First-principles data

Calculations on Ga on C's site in 3C-SiC in F-43m (charge -1) with r²SCAN + T-matrix (remark: not checked against measurements; the defect's scattering is probably a little low; a charged defect's resonance can depend on the cell's size) yield a lowest resonant phonon-scattering frequency (sharp or broad, from the scattering phase shifts) of 5.1 THz. Calculations on the reaction S (adatom) + Si (top layer) → S (top layer) + Si (adatom) (an adatom's exchange into the top layer) on clean (2×1)-reconstructed Si0.5Ge0.5(001) under −2.0% epitaxial strain, matched to Si (in-plane supercell area 2.36 nm²) with HSE06-D3(BJ)//r²SCAN+rVV10 (remark: not checked against measurements; its electronic state is in doubt; one random arrangement of the alloy) yield an activation barrier (largest rise from a minimum to a saddle) of 1.73 eV and a reverse barrier (largest rise from a minimum to a saddle) of 1.19 eV. With HSE06 on r²SCAN geometries, we obtain for an O atom (bonded to 3 Ga; 3.59 Å from the defect) (the higher in coupling of 2 such) at interstitial H (charge -1; as a hydroxyl; nearest metals Ga at 2.4 Å, Ga at 2.5 Å, Ga at 2.7 Å, Ga at 2.9 Å and Ga at 3.2 Å) in amorphous Ga2O3 (remark: such values missed their lab check; a learned potential made the glass; metals trap two of the electrons; includes a lasting rearrangement of the glass) a quadrupole coupling C_Q of ¹⁷O of 3.39 MHz. With RPBE//r²SCAN+rVV10, we obtain for the reaction O-H* + Ge2H6 → O-GeH3* + GeH4 (first ligand exchange; GeH3 = germyl) on hydroxylated α-cristobalite SiO2(101) (single silanols, 4.9 OH/nm²) (A_cell = 1.63 nm²) (remark: r2SCAN+rVV10 missed its lab check on barriers) an activation barrier (from the adsorbed state) of 1.85 eV, a transition-state energy (relative to the separated reactants) of 2.12 eV, a reverse barrier (from the adsorbed products) of 1.78 eV and an overall barrier (largest rise from any state to a later one, desorption included) of 2.12 eV. Calculations on the complex formed by an In substitutional and a Se substitutional in Si (charge 0, spin 1/2, about C3v symmetry, nucleus: Si with 4 Si at 2.35 to 2.36 Å, 5.82 Å from the atom with the most spin, mean of 3 alike) with DD-PBE0 on HSE06 geometries (remark: probably depends on the cell's size) yield a net spin on the atom (in its Voronoi cell) of 0.004 electrons. With DFT (r2SCAN), we obtain for a Zn atom (bonded to 4 O; 3.60 Å from the defect) at interstitial H (charge -1; as a hydroxyl; nearest metals Zn at 2.4 Å, Ga at 2.5 Å, Ga at 2.6 Å, Zn at 2.6 Å and Ga at 2.9 Å) in amorphous GaZnO_x (Ga/Zn = 1/1) (remark: such values missed their lab check; a learned potential made the glass; metals trap two of the electrons) a quadrupole coupling C_Q of ⁶⁷Zn of -16.2 MHz and a field-gradient asymmetry η of 0.89. With HSE06 on r²SCAN geometries, we obtain for the monoclinic β polymorph of Ga2O3 (C2/m) with Ga-site Ta doping (site fraction 4.17%, dopant density 1.6×10²¹/cm³) (neutral dopant in a periodic supercell, site coordinated by 6 O, undoped r2SCAN lattice parameters, C_s site symmetry, without SOC) (remark: not checked against measurements) a computed band gap of the undoped host of 4.149 eV. Calculations on AlCpCl adsorbed on Al-terminated NiAl(100) with optB88-vdW//rev-vdW-DF2 (remark: the same calculation in rev-vdW-DF2 missed its lab check; an adsorbate's ring lies on the surface, and has nearly left its metal) yield a formation energy (against Al(s), CH4(g), HCl(g) and H2(g)) of 1.98 eV. Calculations on substitutional Sr on the Hf site in ordered Hf0.5Zr0.5O2 in Pc (net magnetization 1 μB (q = +1), 0 μB (q = 0)) with DD-r²SCAN + one-dimensional multiphonon theory with HSE06 coupling (remark: the same atoms are lower as another defect; the host also self-traps holes; from an extrapolated curve; such values missed their lab check badly, and real capture can be far faster) yield a direct multiphonon capture cross-section at 300 K (hole capture at charge 0) of 1.6e-14 cm². Calculations on the reaction Si-H + HBr → Si-Br + H2 of one molecule with one Si-H bond in hydrogenated amorphous silicon-carbon alloy (a-SiC:H) with 42 at.% H (model composition Si40C44H60) (a single 1.49 Å bond taken as typical, Si under attack has 2 Si–H and 2 Si–C bonds, leaving H is bonded to 1 Si) with r²SCAN+rVV10 (remark: this method missed its lab check on reaction energies; the glass is a bond-switching model) yield a free energy of reaction (each gas at 1 bar, with the by-product removed to the gas, 25 °C) of -0.02 eV, a free energy of reaction (each gas at 1 bar, with the by-product removed to the gas, 400 °C) of 0.09 eV and a free energy of reaction (each gas at 1 bar, with the by-product removed to the gas, 900 °C) of 0.20 eV. Calculations on Mn replacing W at a ⟨100⟩ dislocation of edge character in W in Im-3m (b = ⟨100⟩, ξ ∥ ⟨011⟩, (011) glide plane, defect repeated periodically every 8.9 Å along the line) with RPBE on PBEsol geometries (remark: the same calculation in r2SCAN missed its lab check) yield a binding energy to the dislocation (positive if they attract) of 1.70 eV. Calculations on a periodically ordered alloy containing 1 Sb_P per 8 P lattice sites in InP in F-43m (electrically neutral F-43m cell of In8P7Sb, shear loading along [11-2] on (111), fully relaxed apart from the imposed shear) with DFT (r2SCAN) (remark: on a k-mesh that may miss the band edges) yield a computed band gap (from the highest filled to the lowest empty level, so zero if the guest adds carriers, at 17.5% shear strain) of 0.16 eV, a computed band gap (from the highest filled to the lowest empty level, so zero if the guest adds carriers, at 21% shear strain) of 0.19 eV, a computed band gap (from the highest filled to the lowest empty level, so zero if the guest adds carriers, at 24.5% shear strain) of 0.23 eV, a computed band gap (from the highest filled to the lowest empty level, so zero if the guest adds carriers, at 28% shear strain) of 0.08 eV, a computed band gap (from the highest filled to the lowest empty level, so zero if the guest adds carriers, at 29.8% shear strain) of 0.00 eV and a computed band gap (from the highest filled to the lowest empty level, so zero if the guest adds carriers, at 31.5% shear strain) of 0.00 eV.